HCOOH* → CHOH* + O* on Rh(111) precovered with 9.9 F/nm², slab area 1.01 × 10⁻¹⁴ cm² per cell | optB88-vdW//rev-vdW-DF2 (remark: the same calculation in rev-vdW-DF2 missed its lab check on clean surfaces' barriers; the barrier may be too high, as the path starts above the reactants' lowest state; only an estimate, as no saddle converged; the clean surface's value is doubtful) | change in apparent activation energy relative to the clean surface, both measured from the gas phase: 0.90 eV